First-principles data

| Compound | System | Functional | Remark | Oxygen–ruthenium bond length [Å] | d(O–Si_surf) [Å] | Perpendicular height above the outermost heavy atom of the adsorbate-free substrate [Å] |
|---|---|---|---|---|---|---|
| (101) face of alpha-cristobalite (SiO2) bearing 4.9 silicon-bonded CH3 groups per square nanometer | O atom (in O4Ru; bonded to Ru, and to Si of the surface) of reacted RuO4 (turned into CH3O4Ru (with CH3 from the slab, on Si)), 0.61 nm⁻² coverage | r2SCAN+rVV10 | other products may be lower | 1.90 | 1.64 | -0.7 |